Computed values

Calculations on the etch step *AlF2 + *O + HF(g) + HF(g) → *AlF2-F + *O-H + HF(g) (HF splitting its H-F bond over AlF2 and O, with a second HF as the proton's relay) on fluorinated α-Al2O3(0001) with surface densities of 5.1 nm⁻² terminal F and 5.1 nm⁻² bridging F (1.37 nm² slab model) with r2SCAN+rVV10 yield a ZPE correction to the coadsorption energy of both molecules before reaction of 0.15 eV.
With r2SCAN+rVV10, we obtain for the etch step (*O)SiF3 + HF(g) + NH3(g) → *OH + NH3(g) + SiF4(g) (HF breaking the last Si-O back bond, with NH3 as the proton's relay; once the site has reacted with 2 HF) on a-SiO2 with 4.1 OH/nm² (bonded neighbors of one Si in the initial state: F (1.57 Å), F (1.57 Å), F (1.57 Å), O (1.59 Å), lateral cell area 1.45 nm²) (remark: a proton is already shared or passed in the adsorbed state; a structure isn't fully relaxed; one patch of a glass that a learned potential made; one site of one small amorphous model; the surface is metastable, as it has a lower form) a ZPE correction to the coadsorption energy of the two reactant molecules before reaction of 0.21 eV.
Calculations on the etch step (*Si)2(*SiH)Si(NH2) + HF(g) + HF(g) → (*Si)2SiF(NH2) + *SiH2 + HF(g) (HF breaking the Si-Si dimer bond, with a second HF as the proton's relay) on (2×1)-reconstructed Si(100) surface with one NH2/H pair on every dimer and all NH2 on the same side of the row (1.18 nm² slab model) with r2SCAN+rVV10 yield a ZPE correction to the coadsorption energy of both molecules before reaction of 0.16 eV and a zero-point vibrational energy (ZPVE) correction to the reaction energy, with reactants and products at infinite separation of 0.03 eV.
With r2SCAN+rVV10, we obtain for the etch step (*NH)2(*O)Si(OH) + HF(g) + HF(g) → (*NH)2(*O)SiF + HF(g) + H2O(g) (HF replacing OH, with a second HF as the proton's relay) on amorphous Si2N2O with surface concentrations [NH2] = 1.7 nm⁻², [OH] = 3.4 nm⁻² and [NH] = 3.4 nm⁻² (site: Si, initial bonds: O 1.62 Å, O 1.66 Å, N 1.70 Å, N 1.73 Å, bond broken: 1.62 Å, cell area: 1.18 nm²) (remark: one patch of a glass that a learned potential made; one site of one small amorphous model; the surface is metastable, as it has a lower form) a ZPE correction to the coadsorption energy of both molecules before reaction of 0.09 eV.